First-principles data

r²SCAN gives He at a vacancy trap site in aluminum (Al) (space group Fm$\bar{3}$m) (He next to 12 Al) (remark: not checked against measurements) a binding energy E$_b$ between the vacancy and the He interstitial (zero-point vibrations omitted, positive if binding is favourable) of 2.70 eV and an E$_b$ of interstitial He to the vacancy (with ZPE, E$_b$ > 0 for attraction) of 2.71 eV.